r2SCAN+rVV10 run on Hg3BeSe4 in I-42m, no. 121, C at an interstitial site (C_i) finished: C–host binding energy for a single guest atom = -4.34 eV, lattice volume expansion due to a single carbon interstitial = 6.5 Å^3, net spin moment change of the simulation cell after inserting one carbon atom = 0.00 μ_B
r2SCAN+rVV10 run on Ga4SnSb2Te in I-42m, interstitial C (remark: may include the filling of a band) finished: C–host binding energy for a single guest atom = -4.34 eV
DFT (r2SCAN) run on TiPt6Ga in P4/mmm, no. 123, C at an interstitial site (C_i) finished: C–host binding energy for a single guest atom = -2.68 eV, lattice volume expansion due to a single carbon interstitial = 8.7 Å^3, net spin moment change of the simulation cell after inserting one carbon atom = 0.00 μ_B
DFT (r2SCAN) run on Ni2GeSi in P21/m, interstitial C (remark: with the framework broken) finished: C–host binding energy for a single guest atom = -3.18 eV
DFT (r2SCAN) run on Sc5TaN6 in C2/m, no. 12, C at an interstitial site (C_i) finished: C–host binding energy for a single guest atom = -4.12 eV, lattice volume expansion due to a single carbon interstitial = 12.7 Å^3, net spin moment change of the simulation cell after inserting one carbon atom = 0.00 μ_B
DFT (r2SCAN) run on modified spinel Mg2SiO4, C at an interstitial site (C_i) (remark: with the framework broken) finished: C–host binding energy for a single guest atom = -6.26 eV
DFT (r2SCAN) run on ZrAl4C4 in P-3m1, no. 164, interstitial C (C_i) finished: C–host binding energy for a single guest atom = -2.53 eV, lattice volume expansion due to a single carbon interstitial = 11.8 Å^3, net spin moment change of the simulation cell after inserting one carbon atom = 0.00 μ_B
DFT (r2SCAN) run on MgGa2GeN4 in I-42m, interstitial C (remark: with the framework broken) finished: C–host binding energy for a single guest atom = -5.17 eV